First-principles data

* Sr3Al3TaSi2O14 (space group #150): r2SCAN meta-GGA magnetization M 0.00 Bohr magnetons per atom
* Heusler PrAg2In, (110) surface: the study of adsorption in BEEF-vdW (on RPBE's structures) BEEF-vdW ensemble spread of the O* binding energy 0.23 eV, BEEF-vdW ensemble spread in ΔE_ads(OOH) 0.27 eV, BEEF-vdW error estimate for the adsorption energy of O relative to that of OOH 0.20 eV
* MgNi2Ge2 (space group #63): r2SCAN meta-GGA cell volume per atom 15.3 A^3/atom
* TiPt2 (space group #71), (110) surface: the study of adsorption in HSE06+D4 (starting from r2SCAN's structures) O adsorption energy (HSE06+D4) -0.21 eV
* Mg3Hg12TiS16 (space group I-43m): r2SCAN+rVV10 cell volume per atom 24.8 A^3/atom
* SnWO4 (space group Pnna): HSE06 hybrid DFT calculated band gap Eg 2.11 eV [measured: band gap 1.7 eV (α, orthorhombic)]
* NdY3Mo8O30 (space group #1), (100) surface: r2SCAN meta-GGA r2SCAN molecular adsorption energy of H2 -0.15 eV
* Hf7N8 (space group #2): r2SCAN+rVV10 volumetric mass density 12.48 g/cm^3, formation energy with respect to competing phases -2 meV/atom, atomization energy per atom 7.66 eV per atom, DOS(EF) 0.20 per eV per atom
* Zn3BeSe4 (space group #215), Ag_Zn center: the study of a defect (r2SCAN, against HSE06's band edges, with one trapped carrier's self-interaction removed) defect formation energy for a midgap Fermi level, minimized over the allowed atomic chemical potentials 0.11 eV
* Ba2PBr (space group #166), (0001) surface: r2SCAN+rVV10 surface energy σ 0.45 J/m^2
* CdZnTe2 (space group C2/m): r2SCAN meta-GGA ΔHf -0.32 eV per atom
* Sc6O (space group #162): r2SCAN+rVV10 calculated band gap Eg 0.00 eV